Computed values

Calculations on the N_i defect in AlTi2C (P6_3/mmc) (NH3 and H2 partial pressures of 1 bar each, compound formation neglected) with PBEsol on rescaled r²SCAN geometries (remark: not checked against measurements; beyond the dilute limit, so only a formal value) yield a log₁₀ solubility of N (N/host atomic ratio) at 100 °C of 7.5, a log₁₀ solubility of N (N/host atomic ratio) at 400 °C of 4.5 and a log₁₀ solubility of N (N/host atomic ratio) at 800 °C of 3.2. With PBEsol on rescaled r²SCAN geometries, we obtain for the N_i defect in PtAl2 (platinum dialuminide) (Fm-3m) (N2 partial pressure of 1 bar, provided no compound precipitates) (remark: not checked against measurements; the lowest interstitial has a host atom off its site, which may take a high barrier to reach; in the undisturbed crystal it would dissolve less, bind to vacancies much more strongly and perhaps move faster) a log₁₀ solubility of N (N/host atomic ratio) at 100 °C of -6.9, a log₁₀ solubility of N (N/host atomic ratio) at 400 °C of -5.3 and a log₁₀ solubility of N (N/host atomic ratio) at 800 °C of -4.5. With r²SCAN+rVV10 on rescaled r²SCAN geometries, we obtain for interstitial N in Au (Fm-3m) (under 1 bar each of NH3 and H2, if no compound forms) (remark: the same calculation in r2SCAN missed its lab check on heats of solution) a log₁₀ solubility of N (N/host atomic ratio) at 100 °C of -58.4, a log₁₀ solubility of N (N/host atomic ratio) at 400 °C of -31.7 and a log₁₀ solubility of N (N/host atomic ratio) at 800 °C of -19.1.